## indium aluminum nitride InAl7N8 [Cm], Pt_Al, ordered-alloy cell, site 2a, N coordination number 4, mean distance to these N atoms 1.91 Å, with elemental reference states as the atomic chemical potentials
DFT-HSE06 results
remark: a hybrid suits this metal reservoir poorly; not checked against measurements
formation energy with Fermi level at valence band top (charge -2): 12.97 eV
formation energy with Fermi level at valence band top (charge -3): 17.02 eV

## cubic CdS [F-43m], Pb_Cd, growth conditions chosen to minimise the dopant's formation energy, chemical potentials of -1.32 eV (Pb) and -1.61 eV (Cd) referenced to the elements
r2SCAN with HSE06 band edges results
remark: not checked against measurements
formation energy with Fermi level at valence band top (charge +2): -0.53 eV
formation energy with Fermi level at valence band top (charge +1): -0.12 eV
formation energy with Fermi level at valence band top (charge 0): 0.80 eV
formation energy with Fermi level in mid gap: 0.80 eV

## zinc-blende BP [F-43m], Er on B's site, in the growth that favours it most, with chemical potentials relative to the elements of -2.96 eV for Er and -0.26 eV for B
r2SCAN with HSE06 band edges results
remark: not converged with the cell's size; the defect may not keep this charge in a larger cell; the guest's 4f shell is frozen; not checked against measurements
formation energy with Fermi level at valence band top (charge -1): 10.70 eV

## luzonite Ga3AlAs4, Sr_Ga, chemically ordered alloy, growth conditions giving the lowest formation energy, Δμ(Sr) = -2.57 eV, Δμ(Ga) = -0.8 eV with respect to elemental Sr and Ga
r2SCAN with HSE06 band edges results
remark: not converged with the cell's size; not checked against measurements
formation energy with Fermi level at valence band top (charge 0): 3.01 eV
formation energy with Fermi level at valence band top (charge -1): 3.53 eV
formation energy with Fermi level in mid gap: 2.69 eV